## monoclinic HfO2 (space group P21/c), Pb on Hf's site, net spin 1 μB at charge -1 and 0 μB at charge -2
r²SCAN results
remark: one charge is never the lowest (negative U); this method missed its lab check
ε(-/2-) − Ev: 2.37 eV
Ec − ε(-/2-): 2.22 eV